Ni4In in I4/m, #87, (121) face by r2SCAN → work function 4.72 eV
CuAlSeS in Cc, #9 by an optimally tuned hybrid with spin-orbit coupling → calculated band gap 3.04 eV
stannite-type Cu2CdSiTe4 by r2SCAN+rVV10 → density 5.86 g/cm³, energy above competing phases 8 meV/atom, cohesive energy 3.26 eV/atom [experimental value: density = 5.86 g/cm³ (stannite, 300 K, X-ray)]
NbSeS in P-3m1, #164 by r2SCAN+D4 → density 5.31 g/cm³, energy above competing phases 9 meV/atom, states at Fermi level 0.39 per eV per atom